Compound & Space group & Case & Method & Remark & Result & lab value \\
\hline
NiFe & P4/mmm & in the FePt lattice & PBEsol & - & density of electronic states g(E) within roughly 0.2 eV on either side of the Fermi level 0.860 states/eV per atom; average Fermi velocity 3.957 10⁵ m/s; spin polarization near E$_F$ -59.75 %; largest atomic spin magnetic moment 2.855 Bohr magnetons & unstrained Fe0.5Ni0.5 (alloy, Fm-3m): ordered moment 2.54 μB (single crystal, for Fe, 300 K, disordered, neutron scattering) \\
LiPSe$_2$ & P4/mmm & - & PBE & doubtful & density of electronic states g(E) within roughly 0.2 eV on either side of the Fermi level 0.282 states/eV per atom & - \\
In2Ga3AlN6 & Cm & +3% biaxial strain in the (001) plane & revTPSS & - & hole effective mass (harmonic mean over directions) 0.347 mₑ & - \\
ZnHgS2 & R3m & - & r²SCAN & - & ρ$_{calc}$ 6.050 g/cc; mean nearest-neighbor separation 2.387 Å; cell length a 3.977 Å; cell length c 19.85 Å; average distance from the Zn site to its 4 nearest neighbors 2.377 Å & - \\